Task: estimate the r2SCAN result for a Ga atom (bonded to 4 O at 1.84 to 1.87 Å) (the lower in coupling of 2 such) in amorphous InGaZnO4 cooled from the melt at 270 K/ps (defect-free, quenched sample 2) (remark: such values missed their lab check; a learned potential made the glass).
Answer: gallium-71 quadrupolar coupling C_Q -9.5 MHz and quadrupolar asymmetry parameter η_Q 0.40